Computed values

Formula; Space group; Theory; Result
K2Li14Pb3O14; Immm; r2SCAN meta-GGA; "B/G ratio 1.88; longitudinal sound velocity 5.40 km/s; vt 3.01 km/s; average sound velocity 3.36 km/s; characteristic Debye temperature Θ 447 K; theoretical minimum κL 1.3 W/m·K"
C6H9BrN4O; P-1; r2SCAN+rVV10 shifted to the HSE06 gap; "refractive index along a* (λ = 589 nm) 1.55; principal refractive index at 589 nm (axis inclined 45° to c) 1.83; refractive index n at 23° from [010] (λ = 589 nm) 1.92"